Calculated properties

crystal & space group & method & transverse speed of sound in a polycrystal [km/s] & elastic Debye temperature [K] \\
\hline
Al₇P₆As & #160 & DFT-LDA & 4.294 & 521.0 \\